InGa2Al3Sb6 (Pmm2) was studied in SCAN, where its hole eff. mass (directional harmonic avg.) equals 0.097 m_0.

Within PBEsol, monoclinic ordered BaSe$_{0.5}$S$_{2.5}$ (C2, #5) is found to have a hole eff. mass (directional harmonic avg.) of 0.741 m_0 and a largest normal-mode wavenumber at the simulation cell's Brillouin-zone center of 466.4 cm⁻¹.

Within mBJ, Sc2In3Ga3N8 (P3m1) is found to have a hole eff. mass (directional harmonic avg.) of 0.676 m_0.

Within PBEsol, tetragonal Li$_2$Ag$_2$TiS$_4$ (I-42m, #121) is found to have a hole eff. mass (directional harmonic avg.) of 0.743 m_0, a G$_{Hill}$ of 17.03 GPa, a polycrystalline Young's modulus (Hill) of 43.76 GPa, an elastic constant C$_{11}$ of 84.99 GPa, an elastic constant C$_{12}$ of 29.41 GPa and an elastic constant C$_{13}$ of 20.98 GPa.

monoclinic TlAlPAs (Cm, #8) was studied in r2SCAN, where its hole eff. mass (directional harmonic avg.) equals 0.141 m_0.

Within r2SCAN+D3(BJ)-ATM, Na2HgSiS3Se (Cm) (remark: doubtful) is found to have a hole eff. mass (directional harmonic avg.) of 1.107 m_0.

Within r2SCAN-L, rhombohedral ordered Mg$_{0.25}$Hg$_{0.25}$Zn$_{0.5}$Te (R3m, #160) is found to have a hole eff. mass (directional harmonic avg.) of 0.253 m_0.

Within PBEsol+D3, rhombohedral RbInO$_2$ (R-3m, #166) (remark: doubtful) is found to have a hole eff. mass (directional harmonic avg.) of 1.276 m_0.

Within PBEsol, tetragonal ordered CsSrSb$_{0.5}$As$_{0.5}$ (P4mm, #99) is found to have a hole eff. mass (directional harmonic avg.) of 1.008 m_0, a G$_{Hill}$ of 7.82 GPa, a polycrystalline Young's modulus (Hill) of 20.36 GPa, an elastic constant C$_{11}$ of 33.20 GPa and an elastic constant C$_{12}$ of 5.28 GPa.

monoclinic Mg$_2$ZnCd$_3$Se$_4$Te$_2$ (Cm, #8) was studied in HISS, where its hole eff. mass (directional harmonic avg.) equals 0.418 m_0 and its energy of mixing ΔE$_{mix}$ (reference states: MgZn$_2$Se$_2$Te and MgCd$_2$Se$_2$Te, both in space group P3m1) equals 7.196 meV per atom.

Within r2SCAN, rhombohedral ZnAl$_2$TiO$_6$ (R3, #146) is found to have a hole eff. mass (directional harmonic avg.) of 1.568 m_0 and a largest normal-mode wavenumber at the simulation cell's Brillouin-zone center of 722.0 cm⁻¹.

Within PBEsol, tetragonal Tl$_2$Se$_5$ (I4/m, #87) is found to have a hole eff. mass (directional harmonic avg.) of 0.422 m_0, a G$_{Hill}$ of 12.09 GPa, a polycrystalline Young's modulus (Hill) of 30.27 GPa, an elastic constant C$_{11}$ of 41.12 GPa and an elastic constant C$_{12}$ of 0.71 GPa.